First-principles data

CuCdBeGaTe4 (I-4) / DFT (r2SCAN) / ionisation energy of a hydrogen-like donor: 27.9 meV / donor Bohr radius: 22.5 Å / static dielectric constant for point-charge screening: 11.3
Mg2Cd3TeS4 (I-4m2, #119) / r2SCAN+rVV10 / ionisation energy of a hydrogen-like donor: 41.7 meV / donor Bohr radius: 20.9 Å / static dielectric constant for point-charge screening: 8.3
HgIn2GaSnP5 (C2221, #20) / r2SCAN+rVV10 / ionisation energy of a hydrogen-like donor: 4.4 meV / donor Bohr radius: 113.9 Å / static dielectric constant for point-charge screening: 14.3
Sr3Ga2Ge4O14 (P321, #150) / DFT (PBEsol) / ionisation energy of a hydrogen-like donor: 44.7 meV / donor Bohr radius: 13.1 Å / static dielectric constant for point-charge screening: 12.4
pyrite-type GeN2 / DFT (r2SCAN) / ionisation energy of a hydrogen-like donor: 38.2 meV / donor Bohr radius: 12.7 Å / static dielectric constant for point-charge screening: 14.8
Na2Pb2TeSe2 (R-3m, #166) / r2SCAN+rVV10 / ionisation energy of a hydrogen-like donor: 1.8 meV / donor Bohr radius: 78.0 Å / static dielectric constant for point-charge screening: 55.0
ordered InAs0.25P0.75 (P-43m, #215) / r2SCAN+rVV10 / ionisation energy of a hydrogen-like donor: 4.7 meV / donor Bohr radius: 115.6 Å / static dielectric constant for point-charge screening: 13.2
BaCuMgInSe4 (I-4, #82) / DFT (r2SCAN) / ionisation energy of a hydrogen-like donor: 22.9 meV / donor Bohr radius: 27.5 Å / static dielectric constant for point-charge screening: 11.4
CsRb3InHf2ZrSbO12 (P3m1, #156) / DFT (r2SCAN) / ionisation energy of a hydrogen-like donor: 46.3 meV / donor Bohr radius: 9.9 Å / static dielectric constant for point-charge screening: 15.2
InAlO3 (Pnma, #62) / DFT-LDA / ionisation energy of a hydrogen-like donor: 14.4 meV / donor Bohr radius: 26.6 Å / static dielectric constant for point-charge screening: 18.9
zinc-blende InP / r2SCAN+rVV10 / ionisation energy of a hydrogen-like donor: 6.8 meV / donor Bohr radius: 84.1 Å / static dielectric constant for point-charge screening: 12.5
MgCd2Se2S (Cmc21) / r2SCAN+rVV10 / ionisation energy of a hydrogen-like donor: 37.5 meV / donor Bohr radius: 23.1 Å / static dielectric constant for point-charge screening: 8.3
CuGaTeSe (Cc) / r2SCAN+rVV10 / ionisation energy of a hydrogen-like donor: 6.4 meV / donor Bohr radius: 87.5 Å / static dielectric constant for point-charge screening: 12.8
Zn5Ga3Al2As5S5 (Pmm2, #25) / DFT (r2SCAN) / ionisation energy of a hydrogen-like donor: 19.01 meV / donor Bohr radius: 36.3 Å / static dielectric constant for point-charge screening: 10.4
LaSb3S6 (Pc) / r2SCAN+D4 / ionisation energy of a hydrogen-like donor: 4.8 meV / donor Bohr radius: 31.9 Å / hydrogenic acceptor binding energy: 9.9 meV / aB* of a hydrogen-like acceptor: 15.2 Å / static dielectric constant for point-charge screening: 50.3
KTlGa2S4 (C2/c) / r2SCAN+rVV10 / ionisation energy of a hydrogen-like donor: 18.9 meV / donor Bohr radius: 21.7 Å / static dielectric constant for point-charge screening: 18.4